First-principles data

- HfNi3 (space group Pmmn): r²SCAN density 11.59 g cm⁻³, average nearest-neighbor distance 2.510 Å, lattice constant a 4.138 Å, lattice parameter b 5.201 Å, c 4.721 Å, mean distance d_avg of the 12 nearest atoms from the Hf site 2.656 Å